r2SCAN run on amorphous InGaZnO4 (cooled at 270 K/ps), O atom (bonded to 1 In and 3 Zn; 3.89 Å from the defect) at an O vacancy holding one H (charge +1; as H on metal; the missing O was bonded to 1 In, 1 Ga and 1 Zn; nearest metals Ga at 2.0 Å, In at 2.1 Å, Zn at 2.7 Å, In at 3.1 Å and Ga at 3.4 Å) (remark: not checked against measurements; a learned potential made the glass; without the cell's charged background, about 0.2 eV higher per unit of positive charge; with the core hole its sign may differ) finished: initial-state ΔBE(O 1s) vs. the O mean in the defect-free film = 0.27 eV, initial-state oxygen 1s core-electron binding energy minus that of the same atom without the defect = 0.02 eV